DFT results

compound, symmetry, case, method, remark, result
3C-SiC, F-43m, "vanadium (V, which isn't a vacancy) on Si's site, 3C polytype, charge -1, spin 1, about Td symmetry, nucleus: C with 3 Si at 1.85 Å and 1 V at 2.02 Å, 2.02 Å from the atom with the most spin, mean of 4 alike", HSE06, -, isotropic ¹³C hyperfine coupling a -13.4 MHz; axial ¹³C hyperfine coupling b (A∥ = a + 2b) 0.51 MHz; net spin on the atom (in its Voronoi cell) -0.001 electrons; net s spin on the atom (in its PAW sphere) -0.004 electrons; net p spin on the atom (in its PAW sphere) -0.021 electrons
diamond (carbon), -, "silicon-vacancy pair (Si_{C}–v_{C}), charge -1, spin 1/2, about C2h symmetry, nucleus: C with 4 C at 1.53 to 1.55 Å, 2.46 Å from the atom with the most spin, mean of 4 alike", r2SCAN on HSE06 geometries, in a test radical the isotropic part was over 25% off the all-electron value, isotropic ¹³C hyperfine coupling a 8.80 MHz; axial ¹³C hyperfine coupling b (A∥ = a + 2b) 2.21 MHz